Computed values

Within the learned potential PET-MAD, Pd₂Ba₂As (Immm, no. 71) is found to have a relative energy ΔE of the lowest-energy competitor found (crystal = 0, energies and relaxed geometries from the same ML force field) of -11 meV atom⁻¹.